Calculated properties

[DFT (PBE)] NbSiAs(1 0 0) slab [P4/nmm, tetragonal], 5.2-Å-thick slab: work function = 4.51 eV
[revPBE] pyrite-type gold diantimonide(0 0 1) slab, 10.2-Å-thick slab: work function = 4.08 eV
[PBE+D3] CuAu-type NaBi(1 1 0) slab, 7.2-Å-thick slab: work function = 3.69 eV
[DFT (PBE)] ordered Zr₀.₅Ti₀.₅Si₂(0 1 0) slab [P2₁/m, monoclinic], 7.3-Å-thick slab: work function = 4.35 eV